AFQMC on cohesion (with the RPA's size correction) gives HgBeTe₂ (I-42d, no. 122) an AFQMC cohesive energy of 2.54 eV atom⁻¹ and a correlation fraction of the cohesive energy (E_coh^corr/E_coh) of 47 %.
AFQMC on cohesion (with the RPA's size correction) gives dicesium sulfide (Fm-3m, no. 225) an AFQMC cohesive energy of 2.74 eV atom⁻¹ and a correlation fraction of the cohesive energy (E_coh^corr/E_coh) of 41 %. In experiments on Cs2S (Pnma), the cohesive energy is 2.74 eV per atom (heats of formation).
AFQMC on cohesion (with the RPA's size correction) predicts that magnesium metaborate (I-4, no. 82) has an AFQMC cohesive energy of 6.30 eV atom⁻¹ and a correlation fraction of the cohesive energy (E_coh^corr/E_coh) of 28 %.
AFQMC on cohesion (with the RPA's size correction) gives Pb₃Ti₂O₇ (I4/mmm, no. 139) an AFQMC cohesive energy of 5.36 eV atom⁻¹ and a correlation fraction of the cohesive energy (E_coh^corr/E_coh) of 50 %.
AFQMC on cohesion (with the RPA's size correction) gives lithium aluminum ditelluride (I-42d, no. 122) an AFQMC cohesive energy of 3.38 eV atom⁻¹ and a correlation fraction of the cohesive energy (E_coh^corr/E_coh) of 37 %.
AFQMC on cohesion (with the RPA's size correction) predicts that AgSbTeSe (P3m1, no. 156) has an AFQMC cohesive energy of 2.80 eV atom⁻¹ and a correlation fraction of the cohesive energy (E_coh^corr/E_coh) of 75 %.
AFQMC on cohesion (with the RPA's size correction) gives rock-salt beryllium monoxide an AFQMC cohesive energy of 5.66 eV atom⁻¹ and a correlation fraction of the cohesive energy (E_coh^corr/E_coh) of 28 %. Measurements on BeO (P63mc) find a cohesive energy of 1183.1 kJ/mol (298.15 K, enthalpy of atomisation at 298 K).
AFQMC on cohesion (with the RPA's size correction) predicts that chalcopyrite BeCN₂ has an AFQMC cohesive energy of 5.68 eV atom⁻¹ and a correlation fraction of the cohesive energy (E_coh^corr/E_coh) of 38 %.
AFQMC on cohesion (with the RPA's size correction) predicts that GaNbO4 (C2/m) has an AFQMC cohesive energy of 6.01 eV atom⁻¹ and a correlation fraction of the cohesive energy (E_coh^corr/E_coh) of 40 %.
AFQMC on cohesion (with the RPA's size correction) gives zinc-blende GaAs (F-43m) an AFQMC cohesive energy of 3.39 eV atom⁻¹ and a correlation fraction of the cohesive energy (E_coh^corr/E_coh) of 49 %. Measurements on it find a cohesive energy of 3.26 eV per atom (bulk 3D crystal).
AFQMC on cohesion (with the RPA's size correction) predicts that cubic barium zirconium oxide has an AFQMC cohesive energy of 6.89 eV atom⁻¹ and a correlation fraction of the cohesive energy (E_coh^corr/E_coh) of 33 %.
AFQMC on cohesion (with the RPA's size correction) predicts that zinc-blende boron monophosphide (F-43m, no. 216) has an AFQMC cohesive energy of 5.26 eV atom⁻¹ and a correlation fraction of the cohesive energy (E_coh^corr/E_coh) of 35 %. Measurements on it find a cohesive energy of 984 kJ/mol (heats of formation).